- zinc-blende cobalt mononitride, uniaxial strain ∥ [110]: -3%: TM electronic DOS in a window of about ±0.2 eV centered on the Fermi energy 0.737 states/eV per atom, average Fermi velocity 4.773 10⁵ m/s, E_strain 3.443 meV/atom, axial stress under uniaxial loading (tensile positive) -3.991 GPa
- carbon dioxide in R-3m, rhombohedral, at 1.5 gigapascals: HSE06+D3 calculated E_g 8.50 eV
- CoPt3 in C2/m, +2.4% biaxial strain in the (001) plane: HSE12s calculated E_g 0.00 eV
- KCuSe in P-6m2: HSE calculated lowest direct bandgap 1.342 eV
- In3P2As in I-4m2, tetragonal: GGA-PBEsol C33 89.00 GPa, C44 40.10 GPa, Poisson's ratio (Hill) 0.294, Vickers hardness (empirical model) 4.568 GPa, longitudinal sound speed in the polycrystalline material 4.517 km s⁻¹, transverse elastic wave velocity in the polycrystal 2.442 km s⁻¹
- ordered Sn0.125Si0.875 in Cm, monoclinic, -0.8% equibiaxial strain in (001): HSE calculated E_g 0.70 eV
- silver aluminum sulfide in P-4m2, tetragonal, at 1 gigapascals: r²SCAN (remark: without LO-TO splitting) highest-frequency Γ mode without LO–TO splitting 475 cm^-1
- RbIF6 in R-3m, rhombohedral: optB88-vdW minimum optical phonon frequency ω_min at the Γ point (imaginary modes negative) -78.13 cm^-1
- Pd2NiGa in P4/mmm, tetragonal: r²SCAN minimum optical phonon frequency ω_min at the Γ point (imaginary modes negative) 104.4 cm^-1
- Zr3VCN in Imm2, orthorhombic: r²SCAN electronic DOS in a window of about ±0.2 eV centered on the Fermi energy 0.506 states/eV per atom
- PdIn3Zn4 in P4/mmm, tetragonal: N12 electronic DOS in a window of about ±0.2 eV centered on the Fermi energy 0.335 states/eV per atom
- ordered MgS0.5Te0.5 in P3m1, trigonal: GGA-PBEsol (remark: without LO-TO splitting) highest-frequency Γ mode without LO–TO splitting 344 cm^-1
- ordered Ba0.5Ca0.5CuAg in P-3m1, trigonal: LDA formation energy per atom -0.10 eV per atom
- KRb3Cl4F4 in Amm2: r²SCAN atomic volume 24.1 Å3/atom
- Nb3Zn in Pm-3m: LDA electronic DOS in a window of about ±0.2 eV centered on the Fermi energy 1.197 states/eV per atom
- KIn3As2Te2 in P-4m2: r²SCAN calculated lowest direct bandgap 0.514 eV
- RhAlCu4 in P4/mmm: r²SCAN electronic DOS in a window of about ±0.2 eV centered on the Fermi energy 0.463 states/eV per atom, unscreened plasma energy averaged over polarisation directions 5.367 eV, ħω_p,ab 5.557 eV, ω_p ∥ c 4.967 eV, mean ρ_0 × λ over crystal directions 10.43 10⁻¹⁶ Ω m², ab-plane ρ × λ 9.577 10⁻¹⁶ Ω m²
- Ta4NbWC3 in P3m1, trigonal: HSE atomic volume 13.5 Å3/atom
- Si2CGe in P3m1, trigonal: HSEsol+SOC electronic DOS in a window of about ±0.2 eV centered on the Fermi energy 0.149 states/eV per atom
- ordered Ba0.5Ca0.5SeO3 in R-3, rhombohedral: r²SCAN electron effective mass 1.91 m_e
- Ti2AuZn in I4/mmm, tetragonal: LDA (VWN)+SOC electronic DOS in a window of about ±0.2 eV centered on the Fermi energy 1.108 states/eV per atom, average Fermi velocity 3.710 10⁵ m/s
- Ni4AuCuSn2 in Amm2, orthorhombic: HSE atomic volume 13.8 Å3/atom
- GaAl2PBi2 in Imm2: GGA-PBEsol formation energy per atom -0.04 eV per atom
- Ti6CuPd in Pm-3, cubic: r²SCAN electronic DOS in a window of about ±0.2 eV centered on the Fermi energy 1.217 states/eV per atom
- LiBeP in P4/nmm, tetragonal: mBJ electron effective mass 0.35 m_e
- magnesium metasilicate in C2/m, monoclinic, (001)-plane biaxial strain: +2.4%, cell clamped out of plane: vdW-DF3-opt1 calculated E_g 4.35 eV; vs measured: unstrained MgSiO3 (enstatite, Pbca): band gap = 8.8 eV (300 K, normal-incidence specular reflectance)
- Ta2MoN3 in R32, rhombohedral: LDA formation energy per atom -1.54 eV per atom
- SbGaO3 in Pcca, orthorhombic: GGA-PBEsol formation energy per atom -1.59 eV per atom
- dimanganese phosphide in P4/nmm, tetragonal, in the Mn2As lattice: TASK electronic DOS in a window of about ±0.2 eV centered on the Fermi energy 0.598 states/eV per atom, spin polarisation near the Fermi level -40.55 %, maximum atom-resolved spin moment 4.272 Bohr magnetons; vs measured: unstrained Mn2P (hexagonal, P-62m): ordered moment = 1.68 μB (for Mn, 4.2 K, Mn II site)
- Co3NiGa4Ge4 in I-42m, tetragonal: r²SCAN (remark: not the ground state) electronic DOS in a window of about ±0.4 eV centered on the Fermi energy 0.318 states/eV per atom, spin polarisation near the Fermi level -2.84 %, ω_max(Γ) of the simulation cell 280.4 cm^-1, maximum atom-resolved spin moment 0.990 Bohr magnetons, enthalpy of mixing ΔH_mix from the P4/nmm end members CoGaGe and NiGaGe 0.427 meV/atom
- YAu2Si2 in I4/mmm, tetragonal: HSE minimum optical phonon frequency ω_min at the Γ point (imaginary modes negative) 49.98 cm^-1
- La5ScRh2Zn4 in I4mm, tetragonal: HISS+SOC atomic volume 24.5 Å3/atom